First-principles data

| crystal | system | method | remark | result |
|---|---|---|---|---|
| OH-terminated α-cristobalite SiO$_{2}$(101) with 4.9 single Si-OH groups per nm² | band of the Hf-O stretch of O bonded to C and Hf (mixed with the rock of CH3 bonded to C; skeletal bend at CH bonded to two C and O; 2 modes per cell) at the reacting site after the step O-H* + Hf(OiPr)4 → O-Hf(OiPr)3* + iPrOH, 1.6 nm² surface cell | rev-vdW-DF2 | such values missed their lab check in r2SCAN+rVV10; the product may have lower forms | harmonic wavenumber (intensity-weighted mean) 556 cm-1 |
| β-Si$_{3}$N$_{4}$(0001) with 6.0 NH$_{2}$/nm² and 6.0 NH/nm² | band of the antisymmetric N-H stretch of hydrogen-bonded NH2 bonded to Si (one mode per cell) at the reacting site after the step N-H* + Si(nPr)(OMe)3 → N-Si(nPr)(OMe)2* + MeOH, 1.5 nm² surface cell | r2SCAN+rVV10 | such values missed their lab check in r2SCAN+rVV10; the product may have lower forms | harmonic wavenumber 3584 cm-1; harmonic wavenumber with D in place of H 2640 cm-1 |
| amorphous InGaZnO$_{4}$ surface carrying 6.9 × 10¹⁴ OH/cm² | band of the torsion of OH bonded to Ga (one mode per cell) at the reacting site before the step O-H* + Si2Cl6 → O-Si(SiCl3)Cl2* + HCl (SiCl3 = trichlorosilyl), 1.2 nm² surface cell | GGA-PBEsol | such values missed their lab check in r2SCAN+rVV10; one small patch, and a learned potential made the glass | harmonic wavenumber 581 cm-1 |